PBEsol run on monoclinic GaAlIn₂N₃P (space group No. 8) finished: frequency of the lowest Γ-point optical mode (negative values denote imaginary frequencies) = 61.46 cm-1
PBEsol+D3(BJ) run on w-boron nitride (space group No. 186) finished: frequency of the lowest Γ-point optical mode (negative values denote imaginary frequencies) = 469.6 cm-1
r2SCAN run on orthorhombic Ag₂SbS₃ (space group No. 44) finished: frequency of the lowest Γ-point optical mode (negative values denote imaginary frequencies) = 36.39 cm-1
r2SCAN run on rhombohedral CaSr₇As₄ (space group No. 160) finished: frequency of the lowest Γ-point optical mode (negative values denote imaginary frequencies) = 51.21 cm-1
HSE06+D3 run on monoclinic ZnAsS₃ (space group No. 12), +1.5% (001) biaxial strain, out-of-plane dimension fixed finished: frequency of the lowest Γ-point optical mode (negative values denote imaginary frequencies) = 51.64 cm-1
PBEsol run on triclinic MgLi₂SiSe₃S (space group No. 1) finished: frequency of the lowest Γ-point optical mode (negative values denote imaginary frequencies) = 68.44 cm-1, mean high-frequency relative permittivity = 4.838, mean long-wavelength refractive index = 2.200
PBEsol run on rock-salt BaO (space group Fm-3m), +1% biaxial strain in the (001) plane (remark: doubtful: two programs disagree under PBEsol) finished: frequency of the lowest Γ-point optical mode (negative values denote imaginary frequencies) = 61.83 cm-1
PBEsol run on tetragonal BiIn₄Sb₃ (space group No. 107), at 1.5 GPa finished: frequency of the lowest Γ-point optical mode (negative values denote imaginary frequencies) = 33.82 cm-1